Calculated properties

Formula & Symmetry & Case & Method & Remark & Result \\
\hline
bare NiSi(010), in the setting Pnma, whose b is the shortest axis & - & surface Si atom (bonded to 4 Ni and Si, and to F of the adsorbate; 0.1 Å above the adsorbate-free surface's top heavy atom; one of 3 alike) beside reacted SF6 (split into F3S (on Ni) and 3 × F (on Si)), coverage 0.89 per nm² & r2SCAN ΔSCF on r2SCAN+rVV10 geometries & its lab check passed, but had no case like this; the thin slab distorts; the surface is metastable, as it has a lower form; other products may be lower & Si 2p3/2 core-level binding energy relative to E_F (calibrated against one experimental peak) 100.06 eV; ΔBE(Si 2p3/2) vs. the substrate peak 0.49 eV; initial-state component of the Si 2p3/2 binding energy shift with respect to the substrate line 0.21 eV; Si 2p3/2 XPS shift due to final-state effects, measured from the substrate's own peak 0.28 eV \\
gas-phase abstraction Ru(cymene)(chd) + H → Ru(cyclo[CH2CHCHCHCHCH])(cymene) + H2 & - & chd: 1,3-cyclohexadiene, cymene: p-cymene & transition-state theory with Eckart tunneling on PW6B95-D3(BJ)//ωB97X-D3(BJ) & not checked against measurements & decadic logarithm of the reaction rate constant in cm³ per molecule per second at 100 °C in the high-pressure limit -11.7; decadic logarithm of the reaction rate constant in cm³ per molecule per second at 200 °C in the high-pressure limit -11.6; decadic logarithm of the reaction rate constant in cm³ per molecule per second at 300 °C in the high-pressure limit -11.4; decadic logarithm of the reaction rate constant in cm³ per molecule per second at 400 °C in the high-pressure limit -11.3 \\
Pb3Pd5 & No. 15 & r2SCAN structure, axes c < b < a & r2SCAN + spin-orbit coupling & - & resistivity scaling figure of merit ρλ (constant-λ approximation, from orientation-averaged σ) 20.9 ×10⁻¹⁶ Ω m² \\
the gas-phase reaction PMe2(tBu) → PMe2 + tBu & - & - & a collision-limit estimate on PBE0-D3(BJ) & not checked against measurements & upper bound on log10(k∞/s⁻¹) at 200 °C -7.9; upper bound on log10(k∞/s⁻¹) at 300 °C -3.0; upper bound on log10(k∞/s⁻¹) at 400 °C 0.4 \\
zinc-blende SiGe & F-43m & interstitial F, an ordered alloy, in its lowest form at each charge & DD-r2SCAN & the same atoms are lower as another defect; not checked against measurements & ε(+/-) − E_v 0.32 eV; pressure derivative of the (+1/-1) level position above the valence-band maximum -30 meV/GPa; d[E_C − ε(+1/-1)]/dP 14 meV/GPa \\
wurtzite-type GaN with gadolinium substituted on 33.3% of the cation sites & - & (0001) film at -2% biaxial strain, one quasi-random Ga32Gd16N48 cell & r2SCAN+rVV10 & the same calculation in HSE06 missed its lab check; 4f levels left out & theoretical energy gap (counting any defect levels) 2.14 eV \\
transition state of the gas-phase reaction MoO2Br2 + Si(OH)2(OSiH3)2 → MoO2(OSi(OH)(OSiH3)2)Br + HBr & - & singlet path; second reactant: a molecular model of a geminal silanol; surface modeled: silica & ωB97X-D3(BJ) & another of the model's groups binds in the highest saddle, which may lie too low & absolute value of the imaginary frequency 625 cm-1; internuclear distance R(Mo–H) of the additional bond between the two reactant fragments 2.54 Å; Mo-H MBO (additional reactant–reactant bond) 0.12; Hirshfeld charge of the first reactant fragment 0.04 e \\
formation of HCl* and OH* from H2O* and Cl* on Ni-terminated δ-Ni2Si(100), axes chosen so that b < a < c & - & - & harmonic transition-state theory on optB88-vdW//rev-vdW-DF2 & the same calculation in rev-vdW-DF2 missed its lab check on barriers & log10 of the reverse reaction rate per site in s⁻¹ at unit coverages and 300 °C 13.0 \\